DFT results

According to DFT-LDA, CLiNiRh$_{2}$ (space group P4/mmm, tetragonal) (at the lattice parameters of MgRh$_{2}$NiC) has a density of states within about 0.2 eV of the Fermi level of 0.841 states/eV per atom and a largest spin moment on one atom of 0.000 μB.

According to mBEEF, Hf2PdSi2 (space group Immm) has a density of states within about 0.2 eV of the Fermi level of 0.492 states/eV per atom.

According to DFT-LDA, AlCo$_{3}$ (space group Fm$\bar{3}$m, cubic) has a density of states within about 0.2 eV of the Fermi level of 1.401 states/eV per atom, a mean Fermi velocity of 1.721 10⁵ m/s, a spin polarisation near the Fermi level of -66.32 % and a largest spin moment on one atom of 1.488 μB.

According to HSE, CrRh (space group Pmma, orthorhombic) (at a pressure of 4 GPa) has a density of states within about 0.2 eV of the Fermi level of 0.812 states/eV per atom and a mean Fermi velocity of 4.447 10⁵ m/s.

According to HISS, AgCLu$_{2}$ (space group R$\bar{3}$m, rhombohedral) has a density of states within about 0.2 eV of the Fermi level of 0.747 states/eV per atom and a mean Fermi velocity of 3.817 10⁵ m/s.

According to BEEF-vdW, Au6LiAg (space group Cmmm) (+1.5% uniaxial strain along [010]) has a density of states within about 0.2 eV of the Fermi level of 0.303 states/eV per atom, an energy relative to the unstrained cell of 0.486 meV/atom and a uniaxial stress, positive in tension of 0.587 GPa.

According to DFT-LDA, CuPtSc (space group Cmcm, orthorhombic) has a density of states within about 0.2 eV of the Fermi level of 0.611 states/eV per atom.

According to optB88-vdW, IrPt$_{3}$Rh$_{4}$ (space group R$\bar{3}$m, rhombohedral) (at a pressure of 3 GPa) has a density of states within about 0.2 eV of the Fermi level of 1.608 states/eV per atom.

At the r2SCAN+D3(BJ) level, AlCNb$_{2}$ (space group R$\bar{3}$m, rhombohedral) shows a density of states within about 0.2 eV of the Fermi level of 0.555 states/eV per atom and a mean Fermi velocity of 4.254 10⁵ m/s.

According to GGA-PBEsol, Ag$_{2}$AsNi$_{2}$P (space group P4mm, tetragonal) (at the lattice parameters of Rh$_{2}$Ni$_{2}$AsP) has a density of states within about 0.2 eV of the Fermi level of 0.620 states/eV per atom, a Drude plasma energy (mean over directions) of 5.927 eV, a Drude plasma energy (in the basal plane) of 6.174 eV, a Drude plasma energy (along c) of 5.401 eV, a resistivity times mean free path, ρλ (mean over directions) of 7.532 10⁻¹⁶ Ω m² and a resistivity times mean free path, ρλ (in the basal plane) of 6.836 10⁻¹⁶ Ω m².

According to MS2, TaIrSi2 (space group Pmc21) has a density of states within about 0.2 eV of the Fermi level of 0.304 states/eV per atom.

According to HSE, Sn5Si2C (space group P3m1) (at 2 GPa) has a density of states within about 0.2 eV of the Fermi level of 0.147 states/eV per atom.

According to optB86b-vdW, Cu$_{2}$Hf (space group P6/mmm, hexagonal) has a density of states within about 0.2 eV of the Fermi level of 0.485 states/eV per atom and a mean Fermi velocity of 4.494 10⁵ m/s.

At the optB86b-vdW level, Cr3Si-type Nb$_{3}$Si (uniaxial [110] strain of +1%) shows a density of states within about 0.2 eV of the Fermi level of 1.357 states/eV per atom, an energy relative to the unstrained cell of 0.993 meV/atom and a uniaxial stress, positive in tension of 1.928 GPa.

According to TM, Al$_{3}$Mg$_{3}$RhSi$_{2}$ (space group P$\bar{6}$2m, hexagonal) has a density of states within about 0.2 eV of the Fermi level of 0.379 states/eV per atom.

According to PBEsol+SOC, L12 Pd$_{3}$Ti has a density of states within about 0.2 eV of the Fermi level of 0.612 states/eV per atom.

According to GGA-PBEsol, WIr (space group P4/nmm) has a density of states within about 0.2 eV of the Fermi level of 0.692 states/eV per atom.

At the GGA-PBEsol level, GaLuNY$_{2}$ (space group P4/mmm, tetragonal) shows a density of states within about 0.2 eV of the Fermi level of 0.358 states/eV per atom, a shear modulus (Hill average) of 73.23 GPa, a Young's modulus (Hill average) of 176.5 GPa, an elastic constant C11 of 216.0 GPa, an elastic constant C12 of 35.74 GPa and an elastic constant C13 of 44.13 GPa.

At the SOGGA level, NbAlCo4 (space group F-43m) shows a density of states within about 0.2 eV of the Fermi level of 1.226 states/eV per atom.

At the rMS-RPBEl level, CuMg$_{2}$Pd (space group P4/mmm, tetragonal) (remark: doubtful) shows a density of states within about 0.2 eV of the Fermi level of 0.305 states/eV per atom and a mean Fermi velocity of 9.392 10⁵ m/s.

At the r2SCAN-L level, Hf$_{2}$S$_{3}$Te (space group P3m1, trigonal) shows a density of states within about 0.2 eV of the Fermi level of 0.204 states/eV per atom.

At the HSE level, Al$_{6}$PdSc$_{2}$ (space group P$\bar{3}$m1, trigonal) shows a density of states within about 0.2 eV of the Fermi level of 0.386 states/eV per atom.

According to DFT-LDA, AgCa$_{2}$Zn (space group P4/mmm, tetragonal) has a density of states within about 0.2 eV of the Fermi level of 0.747 states/eV per atom.

At the revTPSS level, PtSi$_{2}$ (space group Fm$\bar{3}$m, cubic) shows a density of states within about 0.2 eV of the Fermi level of 0.305 states/eV per atom and a mean Fermi velocity of 6.388 10⁵ m/s.